Simulation summary

HSE run on CsVCl6(1 1 0) in F-43m, cubic, 17.7 Å thick layer finished: ionization potential (IP) = 7.99 eV
r²SCAN run on BaMgBiF(1 0 0) in P4/nmm, tetragonal, 11.6 Å thick layer finished: ionization potential (IP) = 3.38 eV
r²SCAN run on Li2BrI(0 1 0) in Cm, monoclinic, 10.8 Å thick layer finished: ionization potential (IP) = 6.86 eV
r²SCAN run on Ba4SbBr5 in C2/m, (010) surface, 4.9 Å film finished: ionization potential (IP) = 3.91 eV
DFT-LDA run on Cs2PdH2 in Pnnm, (001) surface, 13.6 Å film finished: ionization potential (IP) = 3.28 eV
GGA-PBEsol run on Li4SrAs2(11-20) in R-3m, rhombohedral, 4.4 Å thick layer finished: ionization potential (IP) = 2.99 eV
HSE run on Hg3STe2(0 1 0) in Cmc2_1, orthorhombic, 7.7 Å thick layer finished: ionization potential (IP) = 5.57 eV
r²SCAN run on Mg2Cd2S3Te in R3m, (11-20) surface, 8.4 Å film finished: ionization potential (IP) = 5.98 eV
GGA-PBEsol run on Y2OS2 in P21/c, (001) surface, 6.7 Å film finished: ionization potential (IP) = 5.96 eV
r2SCAN+D4 run on SrH2S2 in P-3m1, trigonal, two-dimensional structure, N = 2 layers finished: ionization potential (IP) = 5.49 eV
GGA-PBEsol run on tetragonal YNbO4(0 0 1) in I4_1/a, tetragonal, 13.6 Å thick layer finished: ionization potential (IP) = 7.27 eV
TM run on SnZnTe2 in P63mc, sheet, 1 layer (remark: doubtful) finished: ionization potential (IP) = 5.68 eV